DFT results

Q: What does r²SCAN+D3(BJ) give for triclinic Pt2S4Te2V (space group P-1)?
A: The density of electronic states g(E) within roughly 0.4 eV on either side of the Fermi level is 0.349 states/eV per atom, the spin polarization near the Fermi level is 49.38 % and the largest local magnetic moment (spin contribution) is 1.612 μ_B.

Task: estimate the DFT-HSE06 result for NbAl17 (space group R3m).
Answer: density of electronic states g(E) within roughly 0.4 eV on either side of the Fermi level 0.314 states/eV per atom

Task: estimate the WC result for neutral antisite platinum on the lanthanum sublattice (Pt(La)) in hexagonal In3La3Pt2 (space group P-62m) (24-site supercell).
Answer: density of electronic states g(E) within roughly 0.4 eV on either side of the Fermi level 0.674 states/eV per atom

Q: What does r²SCAN+SOC give for a neutral vacancy on the copper sublattice (V(Cu)) (site 1 of 5) in orthorhombic Cu10ScZr (space group Pmmm) (24-site supercell)?
A: The density of electronic states g(E) within roughly 0.4 eV on either side of the Fermi level is 0.596 states/eV per atom.